Calculated properties

1. FrCdCl3 in Pm-3m: r2SCAN+SOC (remark: doubtful) mh* (harmonic average over directions) 0.652 m_e